Computed values

* LaCoNi in P-6m2, Au substituting for Co, 1 in 8: HSE12s average DOS within approximately ±0.4 eV of the Fermi level 0.470 states/eV per atom
* Cu3 Ti1 Zn4 in P4/mmm, tetragonal: DFT-r2SCAN average DOS within approximately ±0.4 eV of the Fermi level 0.469 states/eV per atom
* Al2 Fe3 (100) in Fdd2, orthorhombic, 8.6 Å thin film: DFT-PBEsol mean distance to the closest neighbouring atom 2.398 Å, film thickness measured between the outermost atomic centers 6.807 Å, shortest interatomic distance 2.339 Å
* Al5 As3 In1 Sb3 in P3m1, trigonal, point defect Ge$_{\mathrm{Sb}}$ (site 3 of 3), 1 out of 9: DFT-PBEsol (remark: doubtful) substitution energy 0.41 eV
* α-TeVO4 in P21/c: PBEsol+DMFT largest long-lived d-shell local moment in the paramagnetic state 0.993 μ_B, max. d-shell μ$_{inst}$ 1.569 μ_B
* Co4 Ni2 Ru1 (100) in I4mm, tetragonal, 6.3 Å thin film: DFT-PBEsol mean distance to the closest neighbouring atom 2.365 Å, film thickness measured between the outermost atomic centers 5.902 Å, shortest interatomic distance 2.284 Å
* Al2 Hf3 in P4$_{2}$/mnm, tetragonal: DFT-r2SCAN lattice constant a 7.540 Å, unit-cell parameter c 6.887 Å, mass density 9.999 g cm⁻³, mean distance to the closest neighbouring atom 2.745 Å, shortest interatomic distance 2.587 Å [measured: a = 7.535, c = 6.906 Å (Zr3Al2 type), density = 9.941 g/cm³ (X-ray)]
* Cd3 Mg1 Te4 in P$\bar{4}$3m, cubic: MACE-MPA-0+D3(BJ) (machine-learned potential) incompressibility 38 GPa